Computed values

When the Si-Si pair (Si_Al–Si_Al) in sapphire (aluminium oxide) (charge -1, spin 1/2, about C3 symmetry, nucleus: Si with 3 O at 1.79 Å and 1 Si at 2.15 Å, part of the defect and with the most spin) is calculated with HSE06 (remark: this charge is never the stable one; the isotropic part lacks core polarization), the ²⁹Si isotropic hyperfine coupling constant is -1333 MHz and the anisotropic part b of the silicon-29 hyperfine interaction (where A∥ = a + 2b) is -57.6 MHz.

When the P-Al pair (P_Si–Al_Si) in sinoite (disilicon dinitride oxide) (charge +1, spin 1/2, about C1 symmetry, nucleus: Si with 1 O at 1.61 Å and 3 N at 1.70 to 1.77 Å, 1.77 Å from the atom with the most spin) is calculated with HSE06 (remark: the isotropic part lacks core polarization), the ²⁹Si isotropic hyperfine coupling constant is 25.8 MHz and the anisotropic part b of the silicon-29 hyperfine interaction (where A∥ = a + 2b) is -0.21 MHz.

We ran r2SCAN on HSE06 geometries on the vacancy-Ta pair (V_O–Ta_Hf) in ordered Hf0.5Zr0.5O2 (space group Pc) (polar orthorhombic phase, Hf and Zr in alternate (001) planes, charge 0, spin 1/2, on the O site with 2 Hf and 2 Zr at a mean 2.19 Å, about C1 symmetry, nucleus: Zr with 6 O at 2.07 to 2.21 Å, 3.32 Å from the atom with the most spin) and found that its spin density integrated over the atom's Voronoi cell is 0.048 electrons.

We ran rev-vdW-DF2//r2SCAN+rVV10 on the etch step (*Ge)2(*GeH)Ge(SH) + HF(g) + HF(g) → (*Ge)2GeF(SH) + *GeH2 + HF(g) (HF breaking the Ge-Ge dimer bond, with a second HF as the proton's relay) on Ge(100)-(2×1) with one SH and one H on each dimer, all SH on the same side of the dimer row (one Ge atom whose starting neighbours are S at 2.26, Ge at 2.45, Ge at 2.46 and Ge at 2.50 Å, A = 1.28 nm²) (remark: not checked against measurements) and found that its total adsorption energy of both molecules before reaction, negative if bound is -0.90 eV, its ΔE_r from isolated reactants to desorbed products is -0.23 eV, its energy of reaction from the isolated reactants to the adsorbed products, without desorption is -0.70 eV and its E_des of the gaseous product is 0.47 eV.